Computed values

- YInCO [P63mc]: r²SCAN formation energy -1.35 eV per atom